Compound, Symmetry, Functional, Remark, Magnetic moment [μB/atom]
intermetallic Hf5Nb3, P3m1, DFT (r2SCAN), -, 0.00
Cu5FeAl2Cr2O10, C2/m, r2SCAN+U, the magnetic order is undecided, 0.05
Lu2Ta3ReRu8OsSn5, I-4m2, DFT (r2SCAN), -, 0.00
intermetallic U2CoIr3, P63/mmc, DFT (r2SCAN), -, 0.32